First-principles data

compound & space group & method & formation energy from the elements [eV per atom] \\
\hline
MgGa2SeS2Te & P1, #1 & SevenNet-0 (machine-learned potential) & -0.78 \\
ordered Sn0.5Ge0.5Te2 & P-42c, #112 & PBEsol & 0.00 \\